Compound  Symmetry  System  Theory  Remark  E_f [eV/atom]
NbIr3  P6_3/mmc  -  LAK  doubtful: it includes the strain energy of another functional's geometry  -0.71
ZrTiTe2  P-6m2  4 + 4 superlattice  PBEsol  -  -0.85
MnFeCo2Ge2  Pmc2_1  superlattice with a 1 + 1 repeat  r²SCAN  -  -0.12
antiperovskite Ti3TlN  -  -  r²SCAN  -  -0.87
A15 Cr3Rh  -  -  r²SCAN  -  0.30
ordered MgZr0.5Ti0.5O3  R3  superlattice with a 2 + 2 repeat  r²SCAN  -  -3.35
ZnAsP  R3m  -  SCAN+rVV10  doubtful: it includes the strain energy of another functional's geometry  0.22
TaNb2WGa2  P4mm  2 + 2 superlattice  PBEsol  -  -0.13
ZnCoPd6  P-3m1  superlattice with a 2 + 2 repeat  HSE06  doubtful: it includes the strain energy of another functional's geometry  -0.29
MoWB  P4/mbm  superlattice with a 1 + 1 repeat  PET-OMAD-S (machine-learned potential)  -  -0.33
Li3AgH4S4  P2  -  HSE06  -  -0.68
FePtAuCu  I-4m2  -  WC  doubtful: it includes the strain energy of another functional's geometry  -0.05